Calculated properties

Task: estimate the r2SCAN molecular dynamics result for the recoil ejection of GeCl from the surface of Si0.5Ge0.5(100)-(2×1), with one Cl on each dimer atom (kick 50° from the outward normal at a random open azimuth to the group GeCl as a whole, which has 2 Ge-Ge and 1 Ge-Si bonds to the surface and whose Ge lies 2.05 Å below the highest atom, 1.22 nm² cell at 0 K, one trajectory after a recoil of 8.153 eV).
Answer: F_restoring on GeCl at t = 22.01 fs 2.12 eV/Å, F_restoring on GeCl at t = 48.74 fs 1.69 eV/Å, F_restoring on GeCl at t = 77.84 fs 0.30 eV/Å, F_restoring on GeCl at t = 111.41 fs 0.07 eV/Å, F_restoring on GeCl at t = 149.15 fs 0.09 eV/Å and F_restoring on GeCl at t = 180.83 fs -0.03 eV/Å

Task: estimate the HSE result for an O vacancy next to 2 substitutional N on 2 neighboring O sites, near the interface of amorphous La2O3 on amorphous SiO2 (in the amorphous La2O3, 1.8 Å away from interface 1) (remark: one site in one model; the glass itself may hold the carrier; a lower electronic state wasn't relaxed; the defect moves or rebonds away from this site; includes a wider rearrangement of the stack; this method missed its lab check).
Answer: thermodynamic charge-state transition energy (0/-2) measured from the valence band top of amorphous La2O3 4.48 eV

Task: estimate the r2SCAN on r2SCAN+rVV10 geometries result for a C atom (bonded to 3 H and N; C-N 1.43 Å) of intact adsorbed W(NtBu)2(NMe2)2 on pristine C54 TiSi2(001) (θ = 0.64 nm⁻²) (remark: the thin slab distorts; the surface is metastable, as it has a lower form; partly dissociated, with a bond stretched by over 18%; a bond of the surface opens).
Answer: net Bader charge of the carbon atom in the ground state 0.38 e, Q_Bader of C (final state, incl. core-hole charge) -0.76 e and number of electrons gained by the adsorbate on core-hole formation from Bader analysis, which overestimates the charge transfer 0.58

Q: What does r2SCAN with half a core hole give for an O atom (neighbours Ga at 1.86 Å (which has 4 O), Ga at 1.87 Å (4 O), In at 2.29 Å (5 O)) in amorphous indium-gallium oxide (1:2 In:Ga) (quenched, defect-free, sample ID 5, 1 eV broadening applied, energy calibrant: measured ZnO peak) (remark: such values missed their lab check; a learned potential made the glass)?
A: The E_onset (O K-edge, σ = 0.25 Mb) is 532.03 eV, the centre of gravity of the oxygen K-edge X-ray absorption spectrum over 528–548 eV is 538.88 eV, the oxygen K-edge absorption peak energy (1st of 3 peaks) is 533.7 eV, the energy of the 2nd of 3 peaks in the O K-edge XANES is 537.0 eV and the E_peak (O K-edge absorption, peak 3 of 3) is 540.0 eV.

Task: estimate the r2SCAN-D4/SMD//B3LYP-D4 result for HF2⁻-induced splitting of Sn(OH)3-OSn(OH)3 (SnO2 model cluster) at its Sn–O bond under aqueous conditions (no added explicit waters, c(etchant) = 1 mol dm⁻³, path starting with coordination of the new group to the metal) (remark: this method missed its lab check; the change with temperature is unreliable; the metal has fewer neighbors than in many solids, so may react far more easily than its film; the metal may hold too few waters; with so few waters the barrier may be far off; ωB97M-V's barriers on metals are below measured ones; forms with a further bridge, which can be much lower, were left out).
Answer: log10(k_Eyring/s⁻¹) per bond at 80 °C with 1 mol/L etchant 6.6

Task: estimate the rev-vdW-DF2 result for SiHCl2 adsorbed on the mixed cobalt/silicon-terminated (100) face of CoSi already covered with 3.4 CO species per square nanometer (in-plane cell area 1.17 nm²).
Answer: d_min(Si–Co), adsorbate Si to surface Co 2.25 Å, shortest silicon-silicon bond from adsorbate to surface 2.65 Å, d_min(H–Co), adsorbate H to surface Co 1.58 Å, d_min(Cl–Co), adsorbate Cl to surface Co 2.43 Å, longest intra-adsorbate Cl-Si bond length 2.23 Å and length of the Si–H bond in the adsorbed state 1.78 Å

Task: estimate the HSE result for carbon on the oxygen site with added hydrogen near the interface of a-HfO2 on a-InGaZn4O7 (in the amorphous InGaZn4O7, 6.2 Å away from interface 1) (remark: one site in one model; includes a wider rearrangement of the stack; an unsure charge correction; not checked against measurements).
Answer: Eb (positive if bound) vs. interstitial H 5.8 Å into amorphous InGaZn4O7, EF at the valence band maximum of amorphous InGaZn4O7 0.27 eV, hydrogen binding energy with respect to interstitial H 5.8 Å into amorphous InGaZn4O7 (positive = bound), Fermi level in the middle of the amorphous InGaZn4O7 band gap 0.27 eV and hydrogen binding energy with respect to interstitial H 5.8 Å into amorphous InGaZn4O7 (positive = bound), Fermi level at the conduction-band minimum of amorphous InGaZn4O7 0.27 eV

Task: estimate the r2SCAN+rVV10 with PBEsol's Born charges and ε∞ result for Hf-site co-substituted SrHfO3 perovskite (1 In + 1 Ta, 8-f.u. cell) (minimum-energy arrangement found, unstressed, SG P-1, axes of the pseudocubic cell labeled a ≤ b ≤ c, single domain, T = 0 K, fixed strain) (remark: not checked against measurements).
Answer: effective dielectric constant along the a axis over a ±1 MV/cm field range 30.4, polarization change ΔP along a under an applied field of 1 MV/cm 2.60 μC/cm² and a-axis stored energy density U at 1 MV/cm 1.30 J/cm³

Q: What does DD-PBE0 on HSE06 geometries give for the Cd–Cd complex (CdGa–CdGa) in wurtzite GaN (P63mc) (charge +1, spin 3/2, about C1 symmetry, nucleus: Ga with 4 N at 1.94 Å, 3.86 Å from the atom with the most spin)?
A: The ⁶⁹Ga nuclear quadrupole coupling eQV_zz/h is 9.63 MHz and the local spin population from Voronoi analysis is -0.006 electrons.

Q: What does r²SCAN give for Al on Zn's site next to Li on Zn's site in zinc-blende ZnSe (F-43m) (charge 0, Cs symmetry, local vibrational mode: the highest of 6, mainly a stretch of Se-Li)?
A: The Δω_harm (⁷Li → ⁶Li at the defect) is 29.5 cm^-1.

Q: What does HSE give for an O atom (bonded to 1 Si at 1.67 Å and 2 Hf at 2.15 to 2.21 Å; 2.3 Å from the defect's centre; 0.5 Å into the amorphous SiO2 from the SiO2/HfO2 interface nearest the channel's upper face) at an O vacancy (charge +1; spin moment 1 μB; 1.5 Å into the amorphous HfO2 from the SiO2/HfO2 interface nearest the channel's upper face) in a stack of Si(110)/SiO2/HfO2 stack (remark: one small model of the interface)?
A: The ground-state IAO charge of O is -0.85 e.

Task: estimate the DD-r2SCAN result for the Ga–H complex (Ga_As–H_i) in zinc-blende GaAs (net magnetization 1 μB (q = 0), 0 μB (q = -1)) (remark: such barriers missed their lab check, and real ones can be far lower).
Answer: classical electron capture barrier at charge 0 from the configuration coordinate diagram 0.32 eV, Eb (Marcus), electron capture, q = 0 0.56 eV and Marcus activation energy for hole capture by the defect in charge state -1 0.08 eV